Computed values

1. orthorhombic Cd3O2S (Cmc2_1, no. 36): a calculation of effective masses (r²SCAN on HSE06's structure, without spin-orbit coupling) lightest principal electron mass 0.12 m_0, largest principal value of the conduction-band effective mass tensor 0.13 m_0, electron DOS mass 0.12 m_0, energy of the next band above the CBM at the same k-point, relative to the CBM 2.83 eV, minimum interband spacing to the next-higher band over near-edge electron states 2.72 eV, average effective mass of holes 1.56 m_0
2. orthorhombic ZnGaON (Pmc2_1, no. 26): r²SCAN lightest principal electron mass 0.18 m_0, largest principal value of the conduction-band effective mass tensor 0.19 m_0, electron DOS mass 0.17 m_0, energy of the next band above the CBM at the same k-point, relative to the CBM 2.83 eV, minimum interband spacing to the next-higher band over near-edge electron states 2.69 eV, effective hole mass mh* along the direction of smallest mass 0.39 m_0
3. tetragonal Cu3Ga3Se4Br4 (P-4, no. 81): r²SCAN lightest principal electron mass 0.22 m_0, largest principal value of the conduction-band effective mass tensor 0.28 m_0, electron DOS mass 0.22 m_0, energy of the next band above the CBM at the same k-point, relative to the CBM 1.19 eV, minimum interband spacing to the next-higher band over near-edge electron states 1.10 eV, effective hole mass mh* along the direction of smallest mass 1.13 m_0
4. tetragonal LiBiOS (P4/nmm, no. 129): r²SCAN+rVV10 lightest principal electron mass 0.14 m_0, largest principal value of the conduction-band effective mass tensor 5.01 m_0, electron DOS mass 1.04 m_0, energy of the next band above the CBM at the same k-point, relative to the CBM 0.04 eV, minimum interband spacing to the next-higher band over near-edge electron states 0.00 eV, effective hole mass mh* along the direction of smallest mass 0.10 m_0
5. orthorhombic ScInS2Cl2 (Pmmn, no. 59): r²SCAN lightest principal electron mass 1.20 m_0, electron DOS mass 6.28 m_0, energy of the next band above the CBM at the same k-point, relative to the CBM 0.01 eV, minimum interband spacing to the next-higher band over near-edge electron states 0.00 eV, effective hole mass mh* along the direction of smallest mass 0.35 m_0, valence-band DOS effective mass 1.68 m_0
6. orthorhombic SrCaPb (Pnma, no. 62): r²SCAN lightest principal electron mass 0.11 m_0, largest principal value of the conduction-band effective mass tensor 0.84 m_0, electron DOS mass 0.42 m_0, energy of the next band above the CBM at the same k-point, relative to the CBM 0.28 eV, minimum interband spacing to the next-higher band over near-edge electron states 0.23 eV, effective hole mass mh* along the direction of smallest mass 0.17 m_0
7. chalcopyrite CuAlS2 (I-42d, no. 122): r²SCAN lightest principal electron mass 0.335 m_0, largest principal value of the conduction-band effective mass tensor 0.616 m_0, electron DOS mass 0.539 m_0, energy of the next band above the CBM at the same k-point, relative to the CBM 0.02 eV, effective hole mass mh* along the direction of smallest mass 1.136 m_0, hole effective mass in the heaviest direction 1.846 m_0 [measured: electron mass = 0.12 m_e (single crystal, exciton reflectivity analysis), hole mass = 1.1 m_e (single crystal, heavy holes, topmost valence band V1, from exciton translation mass 1.0-1.3, exciton reflectivity analysis)]
8. monoclinic PdZr2Se2S2 (Pm, no. 6): r²SCAN lightest principal electron mass 0.46 m_0, largest principal value of the conduction-band effective mass tensor 1.17 m_0, electron DOS mass 1.00 m_0, energy of the next band above the CBM at the same k-point, relative to the CBM 0.09 eV, minimum interband spacing to the next-higher band over near-edge electron states 0.03 eV, effective hole mass mh* along the direction of smallest mass 0.47 m_0
9. monoclinic CaFeAgAs2 (P2_1/c, no. 14): r²SCAN lightest principal electron mass 0.75 m_0, largest principal value of the conduction-band effective mass tensor 2.58 m_0, electron DOS mass 1.29 m_0, energy of the next band above the CBM at the same k-point, relative to the CBM 0.08 eV, minimum interband spacing to the next-higher band over near-edge electron states 0.01 eV, magnitude of the exchange splitting of the conduction band edge 0.00 eV
10. orthorhombic Rb3YP2 (Ibam, no. 72): r²SCAN lightest principal electron mass 0.41 m_0, largest principal value of the conduction-band effective mass tensor 0.46 m_0, electron DOS mass 0.41 m_0, energy of the next band above the CBM at the same k-point, relative to the CBM 0.83 eV, minimum interband spacing to the next-higher band over near-edge electron states 0.73 eV, effective hole mass mh* along the direction of smallest mass 0.58 m_0
11. monoclinic ThZrSe6 (Pm, no. 6): a calculation of effective masses (r²SCAN on HSE06+D3's structure, without spin-orbit coupling) lightest principal electron mass 0.13 m_0, largest principal value of the conduction-band effective mass tensor 3.52 m_0, electron DOS mass 0.79 m_0, energy of the next band above the CBM at the same k-point, relative to the CBM 0.51 eV, minimum interband spacing to the next-higher band over near-edge electron states 0.36 eV, magnitude of the exchange splitting of the conduction band edge 0.00 eV
12. ZrICl (R3m): a calculation of effective masses (r²SCAN on HSE06+D3's structure, without spin-orbit coupling) lightest principal electron mass 0.70 m_0, largest principal value of the conduction-band effective mass tensor 0.70 m_0, electron DOS mass 2.26 m_0, energy of the next band above the CBM at the same k-point, relative to the CBM 1.23 eV, minimum interband spacing to the next-higher band over near-edge electron states 0.79 eV, average effective mass of holes 0.75 m_0
13. SiSeS (I212121): a calculation of effective masses (r²SCAN on HSE06's structure, without spin-orbit coupling) lightest principal electron mass 0.43 m_0, largest principal value of the conduction-band effective mass tensor 0.78 m_0, electron DOS mass 0.84 m_0, energy of the next band above the CBM at the same k-point, relative to the CBM 0.70 eV, minimum interband spacing to the next-higher band over near-edge electron states 0.38 eV, average effective mass of holes 1.36 m_0
14. tetragonal MgNH (P4/nmm, no. 129): r²SCAN lightest principal electron mass 0.28 m_0, largest principal value of the conduction-band effective mass tensor 0.42 m_0, electron DOS mass 0.31 m_0, energy of the next band above the CBM at the same k-point, relative to the CBM 1.71 eV, minimum interband spacing to the next-higher band over near-edge electron states 1.65 eV, effective hole mass mh* along the direction of smallest mass 1.35 m_0
15. orthorhombic YSeI (Pmmn, no. 59): r²SCAN+rVV10 lightest principal electron mass 0.62 m_0, largest principal value of the conduction-band effective mass tensor 1.58 m_0, electron DOS mass 1.66 m_0, energy of the next band above the CBM at the same k-point, relative to the CBM 0.45 eV, minimum interband spacing to the next-higher band over near-edge electron states 0.00 eV, effective hole mass mh* along the direction of smallest mass 0.76 m_0
16. chalcopyrite AgFeSe2: a calculation of effective masses (r²SCAN on HSE06's structure, without spin-orbit coupling) lightest principal electron mass 1.26 m_0, largest principal value of the conduction-band effective mass tensor 2.11 m_0, electron DOS mass 1.72 m_0, energy of the next band above the CBM at the same k-point, relative to the CBM 0.17 eV, minimum interband spacing to the next-higher band over near-edge electron states 0.06 eV, magnitude of the exchange splitting of the conduction band edge 0.00 eV
17. tetragonal Cu2HgI4 (P-42m, no. 111): r²SCAN lightest principal electron mass 0.26 m_0, largest principal value of the conduction-band effective mass tensor 0.28 m_0, electron DOS mass 0.27 m_0, energy of the next band above the CBM at the same k-point, relative to the CBM 2.51 eV, minimum interband spacing to the next-higher band over near-edge electron states 2.29 eV, effective hole mass mh* along the direction of smallest mass 1.09 m_0
18. Ba2BiTaO6 (C2/m): r²SCAN lightest principal electron mass 0.42 m_0, largest principal value of the conduction-band effective mass tensor 1.09 m_0, electron DOS mass 0.59 m_0, energy of the next band above the CBM at the same k-point, relative to the CBM 0.35 eV, minimum interband spacing to the next-higher band over near-edge electron states 0.28 eV, effective hole mass mh* along the direction of smallest mass 0.41 m_0
19. orthorhombic LiCuHfS3 (Cmc2_1, no. 36): r²SCAN lightest principal electron mass 0.32 m_0, largest principal value of the conduction-band effective mass tensor 4.06 m_0, electron DOS mass 1.71 m_0, energy of the next band above the CBM at the same k-point, relative to the CBM 0.21 eV, minimum interband spacing to the next-higher band over near-edge electron states 0.00 eV, effective hole mass mh* along the direction of smallest mass 0.61 m_0
20. triclinic InGaS2 (P-1, no. 2): r²SCAN lightest principal electron mass 0.26 m_0, largest principal value of the conduction-band effective mass tensor 0.58 m_0, electron DOS mass 0.40 m_0, energy of the next band above the CBM at the same k-point, relative to the CBM 0.20 eV, minimum interband spacing to the next-higher band over near-edge electron states 0.14 eV, effective hole mass mh* along the direction of smallest mass 0.16 m_0
21. rhombohedral Ca2HfP2Br2 (R-3m, no. 166): r²SCAN+rVV10 lightest principal electron mass 0.30 m_0, largest principal value of the conduction-band effective mass tensor 12.49 m_0, electron DOS mass 2.25 m_0, energy of the next band above the CBM at the same k-point, relative to the CBM 2.44 eV, minimum interband spacing to the next-higher band over near-edge electron states 2.37 eV, magnitude of the exchange splitting of the conduction band edge 0.00 eV
22. trigonal MgSbAsO6 (P312, no. 149): GGA-PBE lightest principal electron mass 0.31 m_0, largest principal value of the conduction-band effective mass tensor 0.39 m_0, electron DOS mass 0.32 m_0, energy of the next band above the CBM at the same k-point, relative to the CBM 2.68 eV, minimum interband spacing to the next-higher band over near-edge electron states 2.58 eV, effective hole mass mh* along the direction of smallest mass 1.90 m_0
23. LuSI (Pmmn): r²SCAN lightest principal electron mass 0.69 m_0, largest principal value of the conduction-band effective mass tensor 3.43 m_0, electron DOS mass 1.87 m_0, energy of the next band above the CBM at the same k-point, relative to the CBM 0.43 eV, minimum interband spacing to the next-higher band over near-edge electron states 0.00 eV, effective hole mass mh* along the direction of smallest mass 0.27 m_0
24. monoclinic NaSbS2 (Cc, no. 9): r²SCAN lightest principal electron mass 0.15 m_0, largest principal value of the conduction-band effective mass tensor 11.65 m_0, electron DOS mass 1.38 m_0, energy of the next band above the CBM at the same k-point, relative to the CBM 1.72 eV, minimum interband spacing to the next-higher band over near-edge electron states 1.52 eV, magnitude of the exchange splitting of the conduction band edge 0.00 eV